At the optB88-vdW level, Ag2NaRbTe2 in P-3m1 shows a hole effective mass (harmonic mean over directions) of 0.186 m_0. According to DFT (r2SCAN), HgCd4SSe4 in R3m has a ΔEf of -0.7 eV per atom. According to DFT-PBEsol, Hf4InGa in C2/m (remark: without LO-TO splitting) has a highest-frequency Γ mode without LO–TO splitting of 191 cm^-1. At the DFT (r2SCAN) level, ordered In0.5Ga0.5P in P3m1 (-1.5% uniaxial strain along [1-100]) shows a V/N of 23 Å³ per atom. At the hybrid DFT (HSE06) level, GaSc4YN6 in Pmmm shows a theoretical energy band gap of 1.3 eV. According to DFT (r2SCAN), Ca2BaSeO6 in R-3 (-1% biaxial strain in the (0001) plane) has a lattice constant a of 5.920 angstrom, a lattice parameter c of 13.87 angstrom, a calculated density of 4.643 g cm⁻³, an average nearest-neighbor distance of 1.991 angstrom, a minimum first-shell distance around Se of 1.812 angstrom and a longest Se–neighbour distance in the first coordination sphere of 1.812 angstrom. At the rev-vdW-DF2 level, YNbSi in P4/nmm shows a mean density of states in a window of roughly ±0.2 eV centred on EF of 1.042 states/eV per atom. At the hybrid DFT (HSE06) level, Lu2Zn2Al4SiGe in Amm2 shows a theoretical energy band gap of 0.0 eV. At the TPSS level, Ti3Au in I4/mmm (remark: doubtful) shows an average Fermi velocity of 1.785 10⁵ m/s. At the DFT (r2SCAN) level, CrBa2O4 in I4/mmm (on the lattice of Ba2MoO4) shows a total magnetic moment per atom of 0.3 Bohr magnetons per atom. At the DFT (r2SCAN) level, VZnGe in P4/nmm shows a ΔEf of -0.2 eV per atom. According to DFT (LDA), InZn2Y3 in P4/mmm has a mean density of states in a window of roughly ±0.4 eV centred on EF of 0.787 states/eV per atom.